Q: What does TPSS give for PbGeSi4 (P3m1)?
A: The N(E) within ~0.4 eV of EF is 0.120 states/eV per atom.

Task: estimate the PBE result for tetragonal Si₃C (P-4m2).
Answer: N(E) within ~0.4 eV of EF 0.104 states/eV per atom

Task: estimate the LAK result for monoclinic ordered In₀.₂₅Ga₀.₇₅P₀.₅Sb₀.₅ (Cm).
Answer: N(E) within ~0.4 eV of EF 0.023 states/eV per atom

Q: What does PBEsol give for a neutral N vacancy defect (next to 1 Mo and 3 Ta) in trigonal TaWMo₂N₄ (P3m1) (32-atom host supercell)?
A: The N(E) within ~0.4 eV of EF is 0.606 states/eV per atom.

Task: estimate the PBEsol result for an Al-on-Co substitution in tetragonal RuCo₂NiSi₈ (P4/mmm) (1-in-4 replacement).
Answer: N(E) within ~0.4 eV of EF 0.278 states/eV per atom

Task: estimate the r2SCAN result for a neutral B vacancy defect in orthorhombic molybdenum tetraboride (Immm) (40-atom host supercell).
Answer: N(E) within ~0.4 eV of EF 0.182 states/eV per atom

Task: estimate the PBEsol result for a hexagonal titanium monoarsenide(11-20) slab (P6₃/mmc) (t_film = 7.2 Å).
Answer: N(E) within ~0.4 eV of EF 0.789 states/eV per atom

Task: estimate the LDA (VWN) result for body-centered cubic metallic lithium.
Answer: N(E) within ~0.4 eV of EF 0.498 states/eV per atom